First-principles data

Gd3S4 (space group I-43d), 155Gd Mössbauer spectrum; r²SCAN; isomer shift against a source in SmPd3 (Gd): 0.70 mm/s
Cs2GdYS4 (space group P-3m1), 155Gd Mössbauer spectrum; r²SCAN+rVV10; isomer shift against a source in SmPd3 (Gd): 0.51 mm/s; quadrupole coupling (Gd): 2.16 mm/s; field gradient Vzz (Gd): 4.91 ×10²¹ V/m²; field gradient's asymmetry (Gd): 0.01